compound	space group	system	method	result
SnMoS$_{4}$	P2/m, No. 10	-	LDA (VWN)	calculated band gap 0.00 eV
CoCuO3	C2/m	-	PBEsol+DMFT	calculated band gap 0.00 eV
MgGa$_{2}$Se$_{4}$	R3m, No. 160	-	PBEsol	average DOS within approximately ±0.4 eV of the Fermi level 0.323 states/eV per atom
TiPdAl	P6$_{3}$/mmc, No. 194	-	optB88-vdW	bulk modulus B$_{0}$ 140 GPa
Bi$_{2}$OS$_{2}$	P4/nmm, No. 129	-1.5% biaxial strain in the (001) plane	HSE06+D3	lattice strain Δd/d$_{0}$ of the (001) planes 1.281 %
Hf3Si3N8	C2	-0.5% biaxial strain in the (001) plane	HSE06@PBE	calculated smallest direct gap 3.027 eV
tetragonal Ta$_{5}$Si$_{3}$	-	-	PBEsol	bulk modulus B$_{0}$ 224 GPa
LiIrSn$_{2}$O$_{6}$	R3, No. 146	-	r2SCAN	bulk modulus B$_{0}$ 150 GPa